Q: What does PBE give for CoNiSi (Pnma, No. 62)?
A: The highest spin magnetic moment among all atomic sites is 0.080 μB.

Task: estimate the PBEsol result for melilite-type Ba2CoSi2O7 (sheared by +4.5% between the [110] and [001] axes).
Answer: highest spin magnetic moment among all atomic sites 2.541 μB, strain energy per atom 4.018 meV atom⁻¹ and shear stress τ 1.880 GPa

Q: What does r2SCAN give for MgTi2CrO6 (P1, No. 1)?
A: The highest spin magnetic moment among all atomic sites is 3.550 μB.

Q: What does PBE+U give for BaSr2Mn3O9 (P6_3/mmc, No. 194)?
A: The highest spin magnetic moment among all atomic sites is 3.000 μB.

Task: estimate the r2SCAN result for PbMnCl6 (Pmma, No. 51).
Answer: highest spin magnetic moment among all atomic sites 3.862 μB

Task: estimate the r2SCAN result for NaLi2FeO3 (P42/mnm).
Answer: highest spin magnetic moment among all atomic sites 2.760 μB

Q: What does r2SCAN give for RbKFeF5 (C2/m, No. 12)?
A: The highest spin magnetic moment among all atomic sites is 4.250 μB.

Q: What does RPBE give for CoTa2O6 (P42/mnm)?
A: The highest spin magnetic moment among all atomic sites is 2.591 μB.

Task: estimate the PBE+U result for Ag5VF8 (C2, No. 5).
Answer: highest spin magnetic moment among all atomic sites 1.900 μB

Q: What does PBEsol give for TiHf2NbO8 (P2)?
A: The highest spin magnetic moment among all atomic sites is 0.420 μB.

Task: estimate the PBE result for Ba2Zr2Co3O8 (I4/mmm, No. 139) (remark: doubtful).
Answer: highest spin magnetic moment among all atomic sites 1.318 μB

Task: estimate the PBE result for CaMg2Fe2Ga (P21/m).
Answer: highest spin magnetic moment among all atomic sites 2.210 μB

Q: What does LDA give for MgCr2O4 (Fd-3m, No. 227) (remark: not the ground state)?
A: The highest spin magnetic moment among all atomic sites is 3.058 μB.
As measured, it has an ordered moment of 2.63 μB (for Cr, 4.2 K).

Q: What does PBEsol give for MgMnO2 (R-3m, No. 166) (remark: not the ground state)?
A: The highest spin magnetic moment among all atomic sites is 4.513 μB.

Q: What does r2SCAN give for Lu2Mn3Sb3O14 (C2/m, No. 12)?
A: The highest spin magnetic moment among all atomic sites is 4.610 μB.

Task: estimate the PBE+U result for Ba6VMn3O14 (Amm2, No. 38).
Answer: highest spin magnetic moment among all atomic sites 3.690 μB

Task: estimate the PBE+U result for CrNbF6 (I4/mmm, No. 139) (+3% (001) biaxial strain).
Answer: highest spin magnetic moment among all atomic sites 3.621 μB, strain energy per atom 20.12 meV atom⁻¹ and average in-plane normal stress (+ tensile, − compressive) 5.579 GPa

Task: estimate the HSE06 result for spinel FeIn2S4 (uniaxial [001] strain of +3.6%, laterally clamped).
Answer: highest spin magnetic moment among all atomic sites 3.405 μB

Q: What does HSE06 give for a sheet of MnBiSbTe4 (+1.2% biaxial strain in its plane)?
A: The highest spin magnetic moment among all atomic sites is 4.463 μB.

Task: estimate the r2SCAN result for FeGeO3 (C2/c) (+3% biaxial strain in the (001) plane).
Answer: highest spin magnetic moment among all atomic sites 3.400 μB

Q: What does PBE give for a 2D form of VSeTe (uniaxial strain εxx = +2%, x ∥ shortest lattice vector)?
A: The highest spin magnetic moment among all atomic sites is 1.071 μB, the strain energy per atom is 2.615 meV atom⁻¹ and the uniaxial stress (tension positive) is 1.219 N/m.

Task: estimate the revPBE result for a sheet of CrFeBr6 (+1.6% biaxial strain in its plane) (remark: not the ground state).
Answer: highest spin magnetic moment among all atomic sites 3.807 μB

Q: What does PBE give for Mg4RhNi6P6 (Im-3m, No. 229)?
A: The highest spin magnetic moment among all atomic sites is 0.000 μB.

Task: estimate the PBE result for Nb2VPd7Ni2 (Pmmn, No. 59).
Answer: highest spin magnetic moment among all atomic sites 0.650 μB